[r²SCAN+rVV10] Rb2MgHgBr6 in C2/m, no. 12: magnetic moment per atom = 0.0 μB per atom
[PBE] germanium disulfide in P42/nmc, no. 137: magnetic moment per atom = 0.0 μB per atom
[r2SCAN] TlGa2ClF6 in Pc, no. 7: magnetic moment per atom = 0.0 μB per atom
[PBE] GaCrSe2 in R-3m, no. 166: magnetic moment per atom = 0.8 μB per atom
[r²SCAN+U] Cs3NiF6 in C2/m, no. 12 (remark: the magnetic order is undecided): magnetic moment per atom = 0.1 μB per atom
[HSE06] Pb2ZnTeO6 in R3: magnetic moment per atom = 0.0 μB per atom
[r2SCAN] Bi2OCl2F2 in C2/m, no. 12: magnetic moment per atom = 0.0 μB per atom
[r2SCAN] CaPd2 in P63/mmc, no. 194: magnetic moment per atom = 0.0 μB per atom
[r2SCAN] MnVSe2 in P-3m1: magnetic moment per atom = 0.0 μB per atom
[r2SCAN] Be28Al3C14N3 in Imm2: magnetic moment per atom = 0.0 μB per atom
[PBEsol] lithium iron nitride in Ibam, no. 72: magnetic moment per atom = 0.0 μB per atom
[r2SCAN] NaMgAlF6 in P-31c: magnetic moment per atom = 0.0 μB per atom
[rev-vdW-DF2] Ti2AuH2 in I4/mmm: magnetic moment per atom = 0.0 μB per atom
[r2SCAN] Th2Pt2Sn in P4/mbm, no. 127: magnetic moment per atom = 0.0 μB per atom
[HSEsol] KAgBr3 in Pnma, no. 62: magnetic moment per atom = 0.0 μB per atom
[r²SCAN+D4] AuTe2I in Pmma, no. 51: magnetic moment per atom = 0.0 μB per atom
[r2SCAN] BeB3 in Ima2, no. 46: magnetic moment per atom = 0.0 μB per atom
[r²SCAN+U] Li2MnCrO4 in P-1, no. 2: magnetic moment per atom = 0.0 μB per atom
[r2SCAN] MgCd2Tl in I4/mmm, no. 139: magnetic moment per atom = 0.0 μB per atom
[r²SCAN+rVV10] palladium(II) bromide in Pnnm, no. 58: magnetic moment per atom = 0.0 μB per atom
[r²SCAN+U] Co3Fe9O16 in P2/m, no. 10: magnetic moment per atom = 0.5 μB per atom
[PBE] CrB3O6 in Fdd2, no. 43: magnetic moment per atom = 0.0 μB per atom
[r²SCAN+rVV10] RaSrAt4 in Pm, no. 6: magnetic moment per atom = 0.0 μB per atom
[vdW-DF-cx] NbSeCl in R3m, no. 160: magnetic moment per atom = 0.0 μB per atom
[r²SCAN+U] Ba2CoTeO6 in Fm-3m, no. 225: magnetic moment per atom = 0.0 μB per atom
[r²SCAN+rVV10] TlSrI3 in Cmcm, no. 63: magnetic moment per atom = 0.0 μB per atom
[PBE] Tm2Pd4SnSb in R-3m (remark: 4f moments left out): magnetic moment per atom = 0.0 μB per atom
[r²SCAN+rVV10] HgTlSi7As in R3m, no. 160: magnetic moment per atom = 0.0 μB per atom
[r²SCAN+U] Li3Mn2Fe3O8 in R-3m, no. 166: magnetic moment per atom = 0.3 μB per atom
[r²SCAN+rVV10] Na3TlBr4 in Pmmm, no. 47: magnetic moment per atom = 0.0 μB per atom
[r2SCAN] europium orthosilicate in Cmcm, no. 63: magnetic moment per atom = 2.0 μB per atom; vs measured: Eu2SiO4 (orthorhombic, Pnma): saturation moment per atom = 1.71 μB (powder, 0 K)
[r²SCAN+U] Ba4CaMn2MoO12 in R3m, no. 160: magnetic moment per atom = 0.0 μB per atom